Computed values

We ran PBEsol on HSE06 geometries on C_{O}–Nb_{Hf} in baddeleyite-type hafnia (net charge +2, electron spin 1/2, host O site with 3 bonds to Hf averaging 2.08 Å, symmetry close to C1) and found that its net unpaired spin on all carbon atoms combined is 0.57 electrons, its net unpaired spin on all hafnium atoms combined is 0.04 electrons, its net unpaired spin on all niobium atoms combined is 0.10 electrons and its net unpaired spin on all oxygen atoms combined is 0.29 electrons.

When Mg_{C}–Hᵢ in cubic diamond (carbon) (charge q = +1, electron spin 1, symmetry ≈ C_3v) is calculated with DD-PBE0 on HSE06 geometries, the net unpaired spin on all carbon atoms combined is 1.86 electrons, the net unpaired spin on all hydrogen atoms combined is 0.04 electrons and the net unpaired spin on all magnesium atoms combined is 0.10 electrons.

We ran PBEsol on HSE06 geometries on C_{N}–Si_{N} in β-silicon nitride (S = 1/2 center of charge -1 and roughly C1 symmetry, on one N site coordinated by 3 Si at 1.73 Å on average and another by 3 Si at 1.73 Å on average) (remark: this charge is never the stable one) and found that its net unpaired spin on all carbon atoms combined is 0.07 electrons, its net unpaired spin on all nitrogen atoms combined is 0.29 electrons and its net unpaired spin on all silicon atoms combined is 0.64 electrons.

We ran r²SCAN on HSE06 geometries on Sc_{Si}–Oᵢ in 4H-silicon carbide (4H, +1 charge state, spin-1, quasi-cubic (k) Si site, C1 point symmetry) (remark: the ground state is unsure) and found that its net unpaired spin on all carbon atoms combined is 1.68 electrons, its net unpaired spin on all oxygen atoms combined is 0.09 electrons, its net unpaired spin on all scandium atoms combined is 0.15 electrons and its net unpaired spin on all silicon atoms combined is 0.07 electrons.

When C_{O}–Sc_{Hf} in ordered Hf₀.₅Zr₀.₅O₂ [Pc] (polar orthorhombic phase, alternating Hf/Zr (001) layers, charge state 0, S = 1/2, O site coordinated by 2 Hf and 1 Zr (average distance 2.11 Å), approximately C1 symmetry) is calculated with HSE06 hybrid DFT (remark: this charge is never the stable one), the net unpaired spin on all carbon atoms combined is 0.60 electrons, the net unpaired spin on all hafnium atoms combined is 0.09 electrons, the net unpaired spin on all oxygen atoms combined is 0.23 electrons, the net unpaired spin on all scandium atoms combined is 0.01 electrons and the net unpaired spin on all zirconium atoms combined is 0.07 electrons.

When Cᵢ in β-gallium(III) oxide [C2/m] (spin-1/2 center with charge +1 and roughly C1 symmetry) is calculated with PBEsol on HSE06 geometries (remark: this charge is never the stable one), the net unpaired spin on all carbon atoms combined is 0.58 electrons, the net unpaired spin on all gallium atoms combined is 0.13 electrons and the net unpaired spin on all oxygen atoms combined is 0.29 electrons.